Computed values

formula & system & method & remark & O K-edge absorption intensity at the top of peak 1 of 4 (as a cross section) [Mb] & O K-edge absorption cross section at the 2nd of 4 peaks [Mb] & peak absorption cross section σ$_{peak}$ at the oxygen K edge (3rd peak out of 4) [Mb] & O K-edge absorption cross section at the 4th of 4 peaks [Mb] \\
\hline
amorphous InGaZnO4 & O atom (neighbours Ga at 1.87 Å (which has 4 O), Zn at 1.89 Å (4 O), Zn at 1.96 Å (4 O); 2.54 Å from the defect) at an O vacancy (charge 0; the missing O was bonded to 1 In and 3 Zn; nearest metals In at 1.6 Å, Zn at 1.8 Å, Zn at 2.2 Å, Zn at 2.6 Å and In at 3.2 Å), 1 eV broadening, energy scale calibrated to ZnO's measured peak & r²SCAN with a full core hole & not checked against measurements; a learned potential made the glass & 1.05 & 0.64 & 0.57 & 0.48 \\